First-principles data

1. Er<sub>3</sub>O<sub>3</sub>ICl<sub>2</sub> (C2/m): GGA-PBE average volume per atom 23.6 Å³ per atom
2. BaLaO<sub>2</sub>Br (Cmmm): r2SCAN+D3 average volume per atom 24.1 Å³ per atom
3. MgMn<sub>2</sub>As<sub>2</sub> (P-3m1): r²SCAN average volume per atom 19.5 Å³ per atom
4. Cs2NaMoF6 (P-6m2): r²SCAN average volume per atom 18.1 Å³ per atom